With r2SCAN meta-GGA, we obtain for a Ga atom (bonded to 4 O; 3.01 Å from the defect) at interstitial H (charge -1; as H on metal; nearest metals Ga at 1.5 Å, Ga at 3.0 Å, In at 3.0 Å, Ga at 3.1 Å and Ga at 3.2 Å) in amorphous In-Ga oxide (In:Ga = 3:1) (remark: not checked against measurements; a learned potential made the glass; usually not the lowest form at this charge; without the cell's charged background, about 0.2 eV higher per unit of positive charge; with the core hole its sign may differ) an initial-state gallium 1s core-electron binding energy minus its mean value in the film without defects of 0.38 eV and an initial-state contribution to the Ga 1s binding energy shift, referenced to the same atom with no defect present of 0.05 eV.
Calculations on a Ga atom (bonded to 4 O; 3.76 Å from the defect) at an O vacancy (charge 0; the missing O was bonded to 1 Ga and 2 Zn; nearest metals Ga at 1.4 Å, Zn at 1.8 Å, Ga at 2.9 Å, Zn at 3.1 Å and Ga at 3.8 Å) in low-density amorphous InGaZnO4 (5.53 g/cm³) with r2SCAN meta-GGA (remark: not checked against measurements; a learned potential made the glass; with the core hole its sign may differ) yield an initial-state gallium 1s core-electron binding energy minus its mean value in the film without defects of -0.32 eV and an initial-state contribution to the Ga 1s binding energy shift, referenced to the same atom with no defect present of 0.19 eV.
With r2SCAN meta-GGA, we obtain for a Ga atom (bonded to 5 O; 2.69 Å from the defect) at an O vacancy holding two H (charge +2; as one H on metal and a hydroxyl; the missing O was bonded to 3 Ga; nearest metals Ga at 1.8 Å, Ga at 1.8 Å, Ga at 2.6 Å, Ga at 3.1 Å and Ga at 3.5 Å) in amorphous Ga2O3 (remark: not checked against measurements; a learned potential made the glass; without the cell's charged background, about 0.2 eV higher per unit of positive charge; with the core hole its sign may differ) an initial-state gallium 1s core-electron binding energy minus its mean value in the film without defects of 0.16 eV and an initial-state contribution to the Ga 1s binding energy shift, referenced to the same atom with no defect present of 0.26 eV.
Calculations on a Ga atom (bonded to 5 O; 3.57 Å from the defect) at interstitial H (charge -1; as H on metal; nearest metals Zn at 1.6 Å, Ga at 2.2 Å, Zn at 2.7 Å, Ga at 2.9 Å and In at 3.0 Å) in amorphous In-Ga-Zn oxide (In:Ga:Zn = 1:3:2) with r2SCAN meta-GGA (remark: not checked against measurements; a learned potential made the glass; usually not the lowest form at this charge; without the cell's charged background, about 0.2 eV higher per unit of positive charge; with the core hole its sign may differ) yield an initial-state gallium 1s core-electron binding energy minus its mean value in the film without defects of 0.10 eV and an initial-state contribution to the Ga 1s binding energy shift, referenced to the same atom with no defect present of 0.11 eV.
Calculations on a Ga atom (bonded to 5 O; to 4 O without the defect; 2.78 Å from the defect) at an O vacancy (charge +2; the missing O was bonded to 2 In and 1 Ga; nearest metals In at 2.2 Å, In at 2.4 Å, Ga at 2.8 Å, Ga at 3.1 Å and Ga at 3.4 Å) in amorphous indium gallium oxide with an atomic In:Ga ratio of 1:1 with r2SCAN meta-GGA (remark: not checked against measurements; a learned potential made the glass; includes a lasting rearrangement of the glass; without the cell's charged background, about 0.2 eV higher per unit of positive charge; with the core hole its sign may differ) yield an initial-state gallium 1s core-electron binding energy minus its mean value in the film without defects of 0.05 eV and an initial-state contribution to the Ga 1s binding energy shift, referenced to the same atom with no defect present of 0.02 eV.
Calculations on a Ga atom (bonded to 4 O; 3.91 Å from the defect) at interstitial H (charge +1; as a hydroxyl; nearest metals In at 2.5 Å, Zn at 2.5 Å, In at 2.7 Å, In at 2.7 Å and Zn at 2.7 Å) in amorphous InGaZnO_x (In/Ga/Zn molar ratio 1/1/2) with r2SCAN meta-GGA (remark: not checked against measurements; a learned potential made the glass; without the cell's charged background, about 0.2 eV higher per unit of positive charge; with the core hole its sign may differ) yield an initial-state gallium 1s core-electron binding energy minus its mean value in the film without defects of -0.29 eV and an initial-state contribution to the Ga 1s binding energy shift, referenced to the same atom with no defect present of 0.13 eV.
With r2SCAN meta-GGA, we obtain for a Ga atom (bonded to 6 O; to 5 O without the defect; 3.53 Å from the defect) at interstitial H (charge -1; as a hydroxyl; nearest metals Ga at 2.4 Å, Ga at 2.4 Å, Ga at 2.4 Å, Ga at 2.5 Å and Ga at 2.8 Å) in amorphous InGaZnO_x (In/Ga/Zn molar ratio 1/4/1) (remark: not checked against measurements; a learned potential made the glass; it may ionize in a larger cell; metals trap two of the electrons, and in HSE06 such forms are almost never as stable as charge +1; without the cell's charged background, about 0.2 eV higher per unit of positive charge; with the core hole its sign may differ) an initial-state gallium 1s core-electron binding energy minus its mean value in the film without defects of -0.04 eV and an initial-state contribution to the Ga 1s binding energy shift, referenced to the same atom with no defect present of -0.21 eV.